{"compound": "Cd₃S₂Te", "space_group": "No. 156", "method": "DFT-r2SCAN", "unit-cell edge length a [Å]": 4.311, "cell length c [Å]": 10.60}